Computed values

Compound; Symmetry; System; Theory; Remark; Result
SiH₃* on Ni/Si-terminated NiSi(111) precovered with 8.6 CO/nm²; -; 1.16 nm² cell; r2SCAN+rVV10//rev-vdW-DF2; "the same calculation in rev-vdW-DF2 missed its lab check on clean surfaces; the surface itself rearranges; the layer rearranges into a higher form than its reference, and a lower one may exist"; "formation energy (against SiH4(g) and H2(g)) -0.37 eV; change in adsorption energy from the clean surface (positive if weaker) 0.60 eV"
gaseous GaMe(PH3); -; name: methyl(phosphine)gallium; G0W0@ωB97X-D3(BJ)//ωB97X-D3(BJ); not checked against measurements; "binding energy of occupied level 2 (counted from the highest, with levels of like energy grouped) 10.4 eV; binding energy of occupied level 3 (counted from the highest, with levels of like energy grouped) 12.9 eV; binding energy of occupied level 4 (counted from the highest, with levels of like energy grouped) 13.2 eV; binding energy of occupied level 5 (counted from the highest, with levels of like energy grouped) 14.3 eV; binding energy of occupied level 6 (counted from the highest, with levels of like energy grouped) 21.2 eV; binding energy of occupied level 7 (counted from the highest, with levels of like energy grouped) 21.5 eV"
gallium nitride; -; complex of a B substitutional on Ga and a F substitutional on N, charge +1, spin 1/2, about C1 symmetry, nucleus: Ga with 4 N at 1.93 to 1.96 Å, 3.15 Å from the atom with the most spin; HSE06; "this charge is never the stable one; the isotropic part lacks core polarization"; "principal ⁶⁹Ga hyperfine value (smallest in size) 83.9 MHz; principal ⁶⁹Ga hyperfine value (middle in size) 84.2 MHz; principal ⁶⁹Ga hyperfine value (largest in size) 94.8 MHz"
clean (110) face of GaSb; -; neutral Se atom on Sb's site, 1.58 nm² cell; rev-vdW-DF2//r2SCAN+rVV10; "r2SCAN+rVV10 missed its lab check; may include the trapping of the dopant's carrier"; "segregation energy from the sixth atomic layer to the top atomic layer (negative if favourable) -0.52 eV; segregation energy from the sixth atomic layer to the second atomic layer (negative if favourable) -0.18 eV; segregation energy from the sixth atomic layer to the third atomic layer (negative if favourable) 0.00 eV; segregation energy from the sixth atomic layer to the fourth atomic layer (negative if favourable) -0.07 eV"
adsorbate-free Mo(110); -; N atom (bonded to H and 2 C, and to Mo of the surface) of intact adsorbed HNEtMe, coverage 0.89 per nm²; r2SCAN+rVV10; -; "bond length N-H 1.02 Å; shortest bond length N-C 1.47 Å; longest bond length N-C 1.49 Å; bond length N-Mo (to the surface) 2.34 Å; height above the adsorbate-free surface's top heavy atom 2.5 Å"
substrate-free Hf₀.₅Zr₀.₅O₂ film 6 cation layers thick, cut parallel to the (001) plane of the monoclinic P21/c crystal; -; Hf and Zr in alternate planes, 2×1 cell, bare, doped with 2 Nd for Hf and 1 O vacancy per 53 Å² cell, dopants in the outermost cation layer at the face with the lower vacuum level before doping; r2SCAN+rVV10; "not checked against measurements; includes a lasting rearrangement of the host"; "mean change on doping in the bond vectors of cation layer 1 (counted from the face with the higher vacuum level before doping) 0.01 Å; mean change on doping in the bond vectors of cation layer 2 (counted from the face with the higher vacuum level before doping) 0.02 Å; mean change on doping in the bond vectors of cation layer 3 (counted from the face with the higher vacuum level before doping) 0.04 Å; mean change on doping in the bond vectors of cation layer 4 (counted from the face with the higher vacuum level before doping) 0.09 Å; mean change on doping in the bond vectors of cation layer 5 (counted from the face with the higher vacuum level before doping) 0.21 Å; mean change on doping in the bond vectors of cation layer 6 (counted from the face with the higher vacuum level before doping) 0.84 Å"
perovskite SrHfO3 with 1 Zn for Hf and 2 La for Sr in 8 formula units; -; lowest arrangement found, stress-free, space group P1, pseudocubic axes a ≤ b ≤ c; LDA; the same calculation in PBEsol on the r2SCAN+rVV10 structure missed its lab check; "optical permittivity along a 4.54; optical permittivity along b 4.61; optical permittivity along c 4.59"
vacuum-separated ZrO₂ (101) slab containing 6 cation planes and constructed from the tetragonal structure (space group P42/nmc); -; indexed on a 3.6 × 3.6 × 5.2 Å cell, 1×2 cell, bare, doped with 2 Al for Zr and 1 O vacancy per 91 Å² cell, dopants in the second cation layer; r2SCAN on r2SCAN+rVV10 geometries; "the same calculation in r2SCAN+rVV10 missed its lab check; includes a move of the O vacancy to the surface"; segregation energy from the film's middle (negative if favorable) -0.512 eV per Al
SiO₂ (amorphous, OH coverage 4.1 nm⁻²); -; "reaction O-H* + O-SiMe(OMe)2* → (O)2SiMe(OMe)* + MeOH (later ligand exchange; following O-H* + SiMe(OMe)3 → O-SiMe(OMe)2* + MeOH; the grafted Si is bonded to one O of the surface), 1.45 nm² cell"; r2SCAN+rVV10; "this method missed its lab check on barriers; one patch of a glass that a learned potential made"; "activation barrier 1.19 eV; reverse barrier (from the adsorbed products) 0.86 eV"
pristine p(2×2)-reconstructed Si(100) with buckled dimers; -; "surface Si atom (bonded to 3 Si, and to I of the adsorbate; 0.4 Å below the adsorbate-free surface's top heavy atom; one of 3 alike) beside intact adsorbed TiI4, coverage 0.85 per nm²"; r2SCAN on r2SCAN+rVV10 geometries; "at best metastable, as a reacted form is lower; less sure, as electrons probably drifted into a level that the hole pulls down"; Bader charge of Si (with the core hole, counting its charge) -0.97 e
single W atom adsorbed on the Pt(111) surface at 1/4 ML S coverage; -; -; transition-state theory on PBEsol; "not checked against measurements; it has partly or wholly broken a bond of the surface; the added element's arrangement is assumed; the prefactor is assumed, and may be tenfold off"; "rate per path of hopping in the easiest direction (25 °C) 0.068 s⁻¹; rate per path of hopping in the easiest direction (100 °C) 54 s⁻¹; rate per path of hopping in the easiest direction (250 °C) 120000 s⁻¹; rate per path of hopping in the easiest direction (400 °C) 9.2e+06 s⁻¹"
monoclinic zirconia; -; Pd substitutional on Zr, charge +1, spin 1/2, about C1 symmetry, nucleus: Pd with 6 O at 1.94 to 2.11 Å, part of the defect, 2.0 Å from the atom with the most spin; DD-PBE0 on HSE06 geometries; a lower, rearranged state exists; net spin on the atom (in its Voronoi cell) 0.064 electrons
aluminum arsenide; -; complex of a Si substitutional on Al and a Te substitutional on As, in its lowest form at each charge; HSE06; "the pair may not be bound; not checked against measurements"; "change in formation energy at a hydrostatic volume change of -1.5% (charge +2, Fermi level at the valence band top) 62 meV; change in formation energy at a hydrostatic volume change of +1.5% (charge +2, Fermi level at the valence band top) -58 meV; change in formation energy at -2% biaxial strain in the (001) plane in the most favourable orientation (charge +2, Fermi level at the valence band top) 232 meV; change in formation energy at +2% biaxial strain in the (001) plane in the most favourable orientation (charge +2, Fermi level at the valence band top) 169 meV; change in formation energy at -1% strain under uniaxial stress along [110] in the most favourable orientation (charge +2, Fermi level at the valence band top) 140 meV; change in formation energy at +1% strain under uniaxial stress along [110] in the most favourable orientation (charge +2, Fermi level at the valence band top) 38 meV"
InGaZnO4; P2/m; vacancy of O, Ga and Zn ordered in rows, charge +1, spin 1/2, on the O site with 3 In and 1 Zn at a mean 2.12 Å, about Cs symmetry, nucleus: In with 5 O at 2.12 to 2.22 Å, 3.42 Å from the atom with the most spin, mean of 2 alike; r2SCAN on HSE06 geometries; this charge is never the stable one; "quadrupole coupling eQVzz/h of ¹¹⁵In 211 MHz; net spin on the atom (in its Voronoi cell) 0.119 electrons"
amorphous indium gallium zinc oxide with an atomic ratio of In:Ga:Zn = 1:3:6; -; "O atom (bonded to 2 Ga and 1 Zn; 3.48 Å from the defect) at an O vacancy holding one H (charge +1; as H on metal; the missing O was bonded to 1 Ga and 3 Zn; nearest metals Zn at 1.7 Å, Zn at 2.1 Å, Ga at 2.7 Å, Zn at 2.7 Å and Ga at 3.5 Å)"; HSE06 on r2SCAN geometries; "such values missed their lab check; a learned potential made the glass; the sign means little, as η is near 1"; quadrupole coupling C_Q of ¹⁷O 4.68 MHz
germanium; -; Ta interstitial defect; r2SCAN with HSE06 band edges; "an unsure finite-size correction; a lower state may be missing; unreliable, as a larger cell changes the relaxation energy greatly; this method missed its lab check on levels"; relaxation energy (hole capture at charge 0) 0.20 eV
amorphous indium gallium zinc oxide with an atomic ratio of In:Ga:Zn = 2:3:1; -; "O atom (neighbours Zn at 1.87 Å (which has 3 O), In at 2.15 Å (5 O), In at 2.20 Å (6 O); 2.97 Å from the defect) at an O vacancy with one H 3.0 Å away (charge 0; as H on metal; the missing O was bonded to 2 Ga and 1 Zn; the metals nearest to the vacant site are Zn at 2.1 Å, In at 2.1 Å, In at 2.5 Å, Ga at 3.2 Å and Ga at 3.6 Å)"; r2SCAN; "a learned potential made the glass; this form is never the stable one in HSE06"; "net s spin on the atom (in its PAW sphere) 0.010 electrons; net p spin on the atom (in its PAW sphere) 0.092 electrons"
amorphous Ga-Zn oxide (Ga:Zn = 2:1); -; "O atom (bonded to 2 Ga and 1 Zn; 3.11 Å from the defect) at an O vacancy holding one H (charge +1; as H on metal; the missing O was bonded to 3 Ga; nearest metals Ga at 1.6 Å, Ga at 2.7 Å, Ga at 3.2 Å, Ga at 3.4 Å and Zn at 3.4 Å)"; r2SCAN; "not checked against measurements; a learned potential made the glass; without the cell's charged background, about 0.2 eV higher per unit of positive charge; with the core hole its sign may differ"; "initial-state O 1s binding-energy shift (relative to its element's mean in the defect-free film) -0.15 eV; initial-state O 1s binding-energy shift (relative to the same atom without the defect) 0.05 eV"
Si₃H₈* → SiH₃SiHSiH₃* + H* on Br-precovered, Si-terminated NbSi₂(10-12) (6.5 Br/nm²); -; 1.53 nm² cell; r2SCAN+rVV10//rev-vdW-DF2; "the same calculation in rev-vdW-DF2 missed its lab check on clean surfaces' barriers; the surface itself rearranges; the layer rearranges into a higher form than its reference, and a lower one may exist; an adsorbed state may be short-lived; the barrier may be far too high, as the top wasn't joined to the reactant; getting through the layer probably has a higher barrier; no saddle, as the path falls straight to the products"; energy of the proposed path's top above the separately adsorbed products 1.05 eV
non-crystalline Ga-Zn oxide of metal composition Ga:Zn = 1:5; -; "Zn atom (with a share of the trapped electrons; neighbours O at 1.99, 2.15 and 2.15 Å; nearest metal Zn at 2.42 Å; 1.63 Å from the defect) at an O vacancy (charge 0; the missing O was bonded to 1 Ga and 2 Zn; nearest metals Zn at 1.6 Å, Zn at 1.6 Å, Ga at 2.4 Å, Zn at 2.7 Å and Zn at 2.8 Å)"; r2SCAN; "such values missed their lab check; a learned potential made the glass"; "quadrupole coupling C_Q of ⁶⁷Zn -16.9 MHz; field-gradient asymmetry η 0.70"
CO adsorbed on Ir(111) precovered with 7.8 CO per nm²; -; 1.03 nm² cell; rev-vdW-DF2; the layer rearranges into a higher form than its reference, and a lower one may exist; "shortest bond from adsorbate C to surface Ir 1.85 Å; C-O bond length within the adsorbate 1.16 Å"
amorphous indium gallium zinc oxide with an atomic ratio of In:Ga:Zn = 5:1:6; -; O atom (bonded to 2 In and 3 Zn at 1.98 to 2.38 Å), defect-free, quenched sample 6; r2SCAN with semicore states; "such values missed their lab check; a learned potential made the glass"; quadrupole coupling C_Q of ¹⁷O 2.64 MHz
N vacancy near the interface of SiO₂ deposited on the polar faces of Al₀.₂₅Ga₀.₇₅N; -; 3.2 Å into the Al0.25Ga0.75N from interface 2, the N face, (000-1), of Al0.25Ga0.75N against SiO2, at a site bonded to 2 Al + 2 Ga, Fermi level at the VBM of Al0.25Ga0.75N, against N2 molecules; HISS; "one site in one model; includes a wider rearrangement of the stack; not checked against measurements"; "formation energy (charge +3) -2.63 eV; formation energy (charge +2) -1.00 eV"
amorphous indium gallium zinc oxide with an atomic ratio of In:Ga:Zn = 1:2:1; -; "Ga atom (bonded to 4 O; to 5 O without the defect; 2.81 Å from the defect) at interstitial H (charge -1; as H on metal; nearest metals Ga at 1.5 Å, Ga at 2.6 Å, Ga at 2.8 Å, Ga at 3.4 Å and Zn at 3.4 Å)"; LAK on r2SCAN geometries; "such values missed their lab check; a learned potential made the glass; usually not the lowest form at this charge; includes a lasting rearrangement of the glass"; quadrupole coupling C_Q of ⁷¹Ga 23.4 MHz
first transition state in the aqueous oxidation of the Si-H bond of SiH(GeH3)(OH)-H (a cluster model of SiGe) by H2O2; -; "3 further explicit waters, etchant at 1 mol/L, multistep oxidation; at this point: Si-O forms and 2 H transfers"; ωB97M-V/SMD//B3LYP-D4; -; "Si-H Wiberg bond order (bond to the leaving group) 0.89; intrinsic atomic orbital charge on the central Si 0.92 e; intrinsic atomic orbital charge on the leaving H -0.20 e; Si-O Wiberg bond order (forming bond) 0.42"
step SiHCl₃* → SiHCl₂* + Cl* on O-precovered CsCl-type RuSi(110) (Ru/Si termination, 12.3 O nm⁻²); -; 0.97 nm² cell; harmonic transition-state theory on optB88-vdW//rev-vdW-DF2; "the same calculation in rev-vdW-DF2 missed its lab check on clean surfaces' barriers; the layer has a lower arrangement that the search missed; the barrier may be too high, as the path starts above the reactants' lowest state; the surface itself rearranges; counts from the reactant's rearranged layer; the top may be too high, as its layer is in a higher form than the reactant's; the search may have missed a lower arrangement of the layer; may include a further rebuilding of the surface"; log10 of the reaction probability per collision from the gas (300 °C, if the layer doesn't block it) -25.9
non-crystalline In-Zn oxide of metal composition In:Zn = 1:5; -; "O atom (bonded to 1 In and 3 Zn; 3.16 Å from the defect) at an O vacancy (charge +2; the missing O was bonded to 4 Zn; nearest metals Zn at 2.1 Å, Zn at 2.4 Å, Zn at 2.5 Å, Zn at 3.1 Å and Zn at 3.2 Å)"; LAK on r2SCAN geometries; "such values missed their lab check; a learned potential made the glass; includes a lasting rearrangement of the glass"; quadrupole coupling C_Q of ¹⁷O 4.45 MHz
4H-polytype SiC(0001) carrying one OH on every surface Si atom; -; "reaction O-H* + Si2Cl6 → O-Si(SiCl3)Cl2* + HCl (first ligand exchange; SiCl3 = trichlorosilyl), 0.98 nm² cell"; r2SCAN+rVV10; on the hexagonally stacked one of this polytype's two terraces; "length of the new Si-O bond in the product 1.61 Å; length of the new H-O bond in the product 0.97 Å"
aluminum nitride; -; S substitutional on N, charge 0, spin 1/2, about Cs symmetry, nucleus: Al with 3 N at 1.88 to 1.89 Å and 1 S at 2.31 Å, with the most spin; PBEsol on HSE06 geometries; the isotropic part lacks core polarization; "isotropic ²⁷Al hyperfine coupling a 196 MHz; axial ²⁷Al hyperfine coupling b (A∥ = a + 2b) 22.4 MHz"
non-crystalline In-Ga oxide of metal composition In:Ga = 1:5; -; "Ga atom (bonded to 5 O; 3.71 Å from the defect) at an O vacancy (charge +2; the missing O was bonded to 1 In and 2 Ga; nearest metals Ga at 2.5 Å, In at 2.7 Å, In at 3.4 Å, Ga at 3.6 Å and Ga at 3.7 Å)"; r2SCAN; "such values missed their lab check; a learned potential made the glass; includes a lasting rearrangement of the glass; the sign means little, as η is near 1"; "quadrupole coupling C_Q of ⁷¹Ga 15.2 MHz; field-gradient asymmetry η 0.96"
gaseous InCpCl; -; name: chloro(cyclopentadienyl)indium; ωB97M-V//ωB97X-D3(BJ); not checked against measurements; adiabatic electron affinity 3.08 eV
prereaction complex for gas-phase formation of Ta(CH₃)₃ClI and HCl from Ta(CH₃)₃Cl₂ and HI by protonolysis; -; singlet; ωB97M-V//ωB97X-D3(BJ); not checked against measurements; enthalpy at 298 K relative to the separated reactants -8.9 kJ/mol